Simulation summary

Within GGA-PBEsol, TaNbPd (P4/nmm) is found to have an in-plane ρλ product of 8.296 10⁻¹⁶ Ω m², a c-axis resistivity scaling figure of merit (ρ0λ) of 17.43 10⁻¹⁶ Ω m², a ν_VRH of 0.353, a polycrystalline P-wave velocity of 4.856 km/s, a polycrystalline shear wave velocity of 2.316 km/s and a Debye temperature from elastic constants of 304.3 K.
Within GGA-PBEsol, SrMg2InGe (I4mm, no. 107) is found to have an in-plane ρλ product of 18.59 10⁻¹⁶ Ω m², a c-axis resistivity scaling figure of merit (ρ0λ) of 42.32 10⁻¹⁶ Ω m², a ν_VRH of 0.211, a polycrystalline P-wave velocity of 4.467 km/s, a polycrystalline shear wave velocity of 2.704 km/s and a Debye temperature from elastic constants of 304.2 K.
NiAs-type titanium monosulfide was studied in r2SCAN meta-GGA, where its in-plane ρλ product equals 14.73 10⁻¹⁶ Ω m² and its c-axis resistivity scaling figure of merit (ρ0λ) equals 14.69 10⁻¹⁶ Ω m².
Mo2C (P-3m1) was studied in r2SCAN meta-GGA, where its in-plane ρλ product equals 8.971 10⁻¹⁶ Ω m² and its c-axis resistivity scaling figure of merit (ρ0λ) equals 6.268 10⁻¹⁶ Ω m².
AlZn (I41/amd, no. 141) was studied in GGA-PBEsol, where its in-plane ρλ product equals 5.789 10⁻¹⁶ Ω m² and its c-axis resistivity scaling figure of merit (ρ0λ) equals 6.499 10⁻¹⁶ Ω m².
Within r2SCAN meta-GGA, AlB2-type MgB2 (P6/mmm) is found to have an in-plane ρλ product of 8.634 10⁻¹⁶ Ω m² and a c-axis resistivity scaling figure of merit (ρ0λ) of 11.04 10⁻¹⁶ Ω m².
NbWMo2 (P4/mmm, no. 123) was studied in r2SCAN meta-GGA, where its in-plane ρλ product equals 8.149 10⁻¹⁶ Ω m² and its c-axis resistivity scaling figure of merit (ρ0λ) equals 8.194 10⁻¹⁶ Ω m².
cupric oxide (CuO) (P42/mmc, no. 131) (uniaxial [001] strain of +2.4%) was studied in r2SCAN meta-GGA, where its in-plane ρλ product equals 16.26 10⁻¹⁶ Ω m², its c-axis resistivity scaling figure of merit (ρ0λ) equals 7.960 10⁻¹⁶ Ω m², its strain-induced change in total energy equals 4.939 meV per atom and its uniaxial stress σ (positive in tension) equals 6.268 GPa.
Within GGA-PBEsol, MgLaNi2Ga2 (P-3m1) is found to have an in-plane ρλ product of 12.04 10⁻¹⁶ Ω m², a c-axis resistivity scaling figure of merit (ρ0λ) of 22.70 10⁻¹⁶ Ω m², a ν_VRH of 0.310, a polycrystalline P-wave velocity of 4.674 km/s, a polycrystalline shear wave velocity of 2.452 km/s and a Debye temperature from elastic constants of 314.0 K.
Mg2IrAl3 (R-3m, no. 166) was studied in GGA-PBEsol, where its in-plane ρλ product equals 17.16 10⁻¹⁶ Ω m², its c-axis resistivity scaling figure of merit (ρ0λ) equals 15.33 10⁻¹⁶ Ω m², its ν_VRH equals 0.247, its polycrystalline P-wave velocity equals 5.972 km/s, its polycrystalline shear wave velocity equals 3.459 km/s and its Debye temperature from elastic constants equals 448.3 K.
Within GGA-PBEsol, La2MgO2 (I4/mmm, no. 139) is found to have an in-plane ρλ product of 14.48 10⁻¹⁶ Ω m², a ν_VRH of 0.277, a polycrystalline P-wave velocity of 3.912 km/s, a polycrystalline shear wave velocity of 2.174 km/s and a Debye temperature from elastic constants of 251.9 K.
TaIrAl (I4mm, no. 107) was studied in r2SCAN meta-GGA, where its in-plane ρλ product equals 12.20 10⁻¹⁶ Ω m² and its c-axis resistivity scaling figure of merit (ρ0λ) equals 10.09 10⁻¹⁶ Ω m².
Within GGA-PBEsol, ZrIn2Al (I4/mmm) (on the lattice of ZrIn2Ga) is found to have an in-plane ρλ product of 17.59 10⁻¹⁶ Ω m² and a c-axis resistivity scaling figure of merit (ρ0λ) of 18.87 10⁻¹⁶ Ω m².
Within r2SCAN meta-GGA, HfIr2Cu (I4/mmm) is found to have an in-plane ρλ product of 8.968 10⁻¹⁶ Ω m² and a c-axis resistivity scaling figure of merit (ρ0λ) of 11.69 10⁻¹⁶ Ω m².
Within GGA-PBEsol, TaRh5 (P-62m, no. 189) is found to have an in-plane ρλ product of 10.16 10⁻¹⁶ Ω m², a c-axis resistivity scaling figure of merit (ρ0λ) of 5.478 10⁻¹⁶ Ω m², a ν_VRH of 0.312, a polycrystalline P-wave velocity of 5.756 km/s, a polycrystalline shear wave velocity of 3.006 km/s and a Debye temperature from elastic constants of 414.9 K.
Within GGA-PBEsol, Mg2LiNi (P4/mmm, no. 123) (cell parameters taken from Mg2PdNi) is found to have an in-plane ρλ product of 8.761 10⁻¹⁶ Ω m² and a c-axis resistivity scaling figure of merit (ρ0λ) of 10.37 10⁻¹⁶ Ω m².